With HISS, we obtain for SrYB2O6 [R-3, rhombohedral] a K0 of 92 GPa. With DFT (PBEsol), we obtain for TaTe4 [P4/mcc, tetragonal] a K0 of 40 GPa. Calculations on BaRhInSn [R3m, rhombohedral] with DFT (PBEsol) yield a K0 of 57 GPa. Calculations on Sn3SSe3Te2 [P3m1, trigonal] with rVV10 yield a K0 of 28 GPa. With MACE-MPA-0 (machine-learned potential), we obtain for Hf3ZrB2S2 [P3m1, trigonal] a K0 of 160 GPa. With MACE-MPA-0 (machine-learned potential), we obtain for Al5N3As2 [Cm] (remark: doubtful: it relaxed to a cell whose proportions differ from the given one's by over 8%) a K0 of 130 GPa. With PET-OMat-S (machine-learned potential), we obtain for HgSnAs2 [I-42d, tetragonal] a K0 of 46 GPa. Calculations on WHfMo2S8 [P-6m2, hexagonal] with rVV10 yield a K0 of 54 GPa.